Fe3Rh4Si in R-3m, (11-20)-oriented surface | r2SCAN | work function φ 4.80 eV
Hf2AuAl3 in R-3m, (12-32)-oriented surface | r2SCAN | work function φ 4.06 eV
Ba3O in R-3, (10-10) surface | r2SCAN | work function φ 2.43 eV
Er3CuAl3Sn2 in P-62m, (10-10)-oriented surface | r2SCAN | work function φ 3.38 eV
Ti3AlN in Cmcm, (011)-oriented surface | r2SCAN | work function φ 3.84 eV
Pd3Al2 in I4/mmm, (112) surface | r2SCAN | work function φ 4.63 eV
YNi2Si2 in I4/mmm, (103) surface, no spin | r2SCAN | work function φ 4.13 eV
Fe2CoB2 in Cmmm, (101) surface | r2SCAN | work function φ 5.01 eV
Y6Sb5Te in C2/m, (131)-oriented surface | r2SCAN+rVV10 | work function φ 3.67 eV
Hf2Ti3N4 in P-3m1, (10-13)-oriented surface | r2SCAN | work function φ 2.89 eV
Cu2GeTe3 in Imm2, (010)-oriented surface | r2SCAN | work function φ 4.66 eV
HfZn2Al in P4/mmm, (212)-oriented surface | r2SCAN | work function φ 4.04 eV
CaAg5In in Pnma, (011)-oriented surface | r2SCAN | work function φ 3.79 eV
In3SnO6 in R-3, (21-34)-oriented surface | r2SCAN | work function φ 4.18 eV
MnCuGa in P63/mmc, (11-24)-oriented surface | r2SCAN | work function φ 4.32 eV
Ba2Au3Pb5 in Ibam, (101)-oriented surface | r2SCAN | work function φ 3.58 eV